Calculations on Hg2Mg2Se3Te in P-4m2 (-0.8% biaxial strain in the (100) plane) with r2SCAN yield a strain energy of 0.826 meV atom⁻¹ and an average in-plane normal stress (+ tensile, − compressive) of -0.564 GPa.
Calculations on chalcopyrite BeSiN₂ (-0.75% equibiaxial strain in (100)) with PBEsol yield a strain energy of 1.332 meV atom⁻¹ and an average in-plane normal stress (+ tensile, − compressive) of -3.192 GPa.
Calculations on Sr₂ZnO₂Br₂ in C2/m (-1% equibiaxial strain in (100)) with MACE-MPA-0 (machine-learned potential) yield a strain energy of 0.943 meV atom⁻¹ and an average in-plane normal stress (+ tensile, − compressive) of -0.689 GPa.
Calculations on Mg4SnSe2Te3 in R3m (-1% biaxial strain in the (0001) plane) with PBEsol yield a strain energy of 1.483 meV atom⁻¹ and an average in-plane normal stress (+ tensile, − compressive) of -0.975 GPa.
With PET-OMat-S+D3(BJ) (machine-learned potential), we obtain for rutile SnO2 in P42/mnm (+1.2% uniaxial strain along [100]) a strain energy of 0.392 meV atom⁻¹ and an applied uniaxial stress (σ > 0 for tension) of 1.229 GPa.
Calculations on AgCuPS₄ in I4̄ (ε_biax = -4.5% in the (001) plane, all other strains zero) with PET-OMAD-S (machine-learned potential) yield a strain energy of 23.09 meV atom⁻¹ and an average in-plane normal stress (+ tensile, − compressive) of -4.265 GPa.
With r2SCAN, we obtain for B₄PAs₂Sb in Pmm2 (+1% equibiaxial strain in (100)) a strain energy of 3.005 meV atom⁻¹ and an average in-plane normal stress (+ tensile, − compressive) of 3.426 GPa.
With mBEEF, we obtain for ZnCN2 in R-3m (-2.4% biaxial strain in the (11-20) plane) a strain energy of 9.030 meV atom⁻¹ and an average in-plane normal stress (+ tensile, − compressive) of -7.002 GPa.
With MS2, we obtain for ordered Ba₀.₂₅Sr₀.₅Ca₀.₂₅O in Cmmm (-2.4% equibiaxial strain in (001)) a strain energy of 11.70 meV atom⁻¹ and an average in-plane normal stress (+ tensile, − compressive) of -4.598 GPa.
With r2SCAN, we obtain for ordered Mg₀.₅Zn₀.₅PbAs₂ in I4̄ (-1.2% [100] uniaxial strain) a strain energy of 0.469 meV atom⁻¹ and an applied uniaxial stress (σ > 0 for tension) of -0.453 GPa.
Calculations on Mg₃Cd₃Se₂Te₄ in P3m1 (+0.5% equibiaxial strain in (0001)) with LDA yield a strain energy of 0.378 meV atom⁻¹ and an average in-plane normal stress (+ tensile, − compressive) of 0.376 GPa.
Calculations on Mg₃Ga₂O₆ in R3m (ε_biax = -2.4% in the (0001) plane, all other strains zero) with MACE-MPA-0 (machine-learned potential) yield a strain energy of 15.29 meV atom⁻¹ and an average in-plane normal stress (+ tensile, − compressive) of -9.382 GPa.
With PBEsol, we obtain for zinc-blende BeS in F-43m (-2% biaxial strain in the (110) plane) a strain energy of 8.046 meV atom⁻¹ and an average in-plane normal stress (+ tensile, − compressive) of -4.590 GPa.
With PBEsol, we obtain for MgGa₂SiN₄ in I4̄2m (-1.5% equibiaxial strain in (001)) a strain energy of 3.593 meV atom⁻¹ and an average in-plane normal stress (+ tensile, − compressive) of -3.475 GPa.
With r2SCAN, we obtain for ordered Mg₀.₄Cd₀.₆S₀.₈Se₀.₂ in Imm2 (ε_biax = +1.5% in the (001) plane, all other strains zero) a strain energy of 4.239 meV atom⁻¹ and an average in-plane normal stress (+ tensile, − compressive) of 1.753 GPa.
With GFN1-xTB (tight binding), we obtain for zinc-blende Si₀.₅Ge₀.₅ in F4̄3m (+3.6% strain along [001], no Poisson relaxation) a strain energy of 10.20 meV atom⁻¹ and an applied uniaxial stress (σ > 0 for tension) of 3.832 GPa.
Calculations on Ba2SrCu3O6 in C2/m (+2.4% biaxial strain in the (100) plane) with PET-OMAD-S (machine-learned potential) yield a strain energy of 10.93 meV atom⁻¹ and an average in-plane normal stress (+ tensile, − compressive) of 4.959 GPa.
Calculations on Zr₂Pt₂GaSb in I4̄2d (+0.8% [110] uniaxial strain) with PBEsol yield a strain energy of 0.702 meV atom⁻¹ and an applied uniaxial stress (σ > 0 for tension) of 1.387 GPa.
With CHGNet 0.3.0 (machine-learned potential), we obtain for ZnHfO₃ in R3c (+1.5% [11̄00] uniaxial strain) a strain energy of 1.511 meV atom⁻¹ and an applied uniaxial stress (σ > 0 for tension) of 2.770 GPa.
With rSCAN, we obtain for Al2AsSb in P-4m2 (+1.2% biaxial strain in the (001) plane) a strain energy of 2.293 meV atom⁻¹ and an average in-plane normal stress (+ tensile, − compressive) of 1.180 GPa.
With LDA, we obtain for wurtzite AlN in P6₃mc (-1% [0001] uniaxial strain) a strain energy of 1.036 meV atom⁻¹ and an applied uniaxial stress (σ > 0 for tension) of -3.228 GPa.
Calculations on In2Si2O7 in C2/m (-2.4% uniaxial strain along [010]) with r2SCAN yield a strain energy of 3.066 meV atom⁻¹ and an applied uniaxial stress (σ > 0 for tension) of -3.377 GPa.
With r²SCAN+D3(BJ), we obtain for ordered GaTe₀.₂₅S₀.₇₅ in P3m1 (ε_biax = -2.25% in the (0001) plane, all other strains zero) a strain energy of 10.74 meV atom⁻¹ and an average in-plane normal stress (+ tensile, − compressive) of -3.403 GPa.
Calculations on RbCeS2 in R-3m (+1.2% uniaxial strain along [1-100]) with MACE-MPA-0 (machine-learned potential) yield a strain energy of 0.726 meV atom⁻¹ and an applied uniaxial stress (σ > 0 for tension) of 0.647 GPa.